First-principles data

Calculations on AgY2Ge2 [P4/mbm] (+2% biaxial strain in the (100) plane) with PET-OMAD-S (machine-learned potential) yield a strain energy of 5.727 meV atom⁻¹ and an avg. in-plane stress (+ = tension) of 2.169 GPa.

Calculations on MoSSe [#187] (+1.5% biaxial strain in the (0001) plane) with PBE+D3(BJ) yield a strain energy of 5.909 meV atom⁻¹ and an avg. in-plane stress (+ = tension) of 3.564 GPa.

With PET-OMAD-S (machine-learned potential), we obtain for BaSrHf2O6 [#123] (-1% biaxial strain in the (001) plane) a strain energy of 3.461 meV atom⁻¹ and an avg. in-plane stress (+ = tension) of -4.038 GPa.

Calculations on Cd4Hg2SeTe5 [P3m1] (+2.4% biaxial strain in the (0001) plane, other dimensions held) with MACE-MPA-0 (machine-learned potential) yield a strain energy of 10.22 meV atom⁻¹ and an avg. in-plane stress (+ = tension) of 1.840 GPa.

With PET-OMat-S (machine-learned potential), we obtain for YScInN3 [#156] (+1.6% biaxial strain in the (10-10) plane) a strain energy of 6.483 meV atom⁻¹ and an avg. in-plane stress (+ = tension) of 4.839 GPa.

Calculations on WMoSe4 [#164] (+4.5% biaxial strain in the (0001) plane, other dimensions held) with GFN1-xTB (tight binding) yield a strain energy of 40.75 meV atom⁻¹ and an avg. in-plane stress (+ = tension) of 6.915 GPa.

With PBEsol, we obtain for ferroelectric LiNbO3 (+3% biaxial strain in the (11-20) plane) a strain energy of 12.71 meV atom⁻¹ and an avg. in-plane stress (+ = tension) of 6.519 GPa.

Calculations on AlN (+1% uniaxial strain along [0001]) with MEAM (force field) yield a strain energy of 0.794 meV atom⁻¹ and an axial stress under uniaxial loading (tensile positive) of 2.468 GPa.

Calculations on InGaPSb [#25] (-1% biaxial strain in the (001) plane) with r2SCAN yield a strain energy of 1.657 meV atom⁻¹ and an avg. in-plane stress (+ = tension) of -0.944 GPa.

With PBE+D3(BJ), we obtain for BiSbSe3 [#160] (+0.5% biaxial strain in the (0001) plane) a strain energy of 0.365 meV atom⁻¹ and an avg. in-plane stress (+ = tension) of 0.428 GPa.

Calculations on Sn2GeSiO8 [#47] (+2% biaxial strain in the (100) plane, other dimensions held) with rigid-ion Morse (force field) yield a strain energy of 13.64 meV atom⁻¹ and an avg. in-plane stress (+ = tension) of 9.851 GPa.

With PBE, we obtain for In3AlP2As2 [R3m] (+1.5% uniaxial strain along [1-100]) a strain energy of 1.517 meV atom⁻¹ and an axial stress under uniaxial loading (tensile positive) of 1.248 GPa.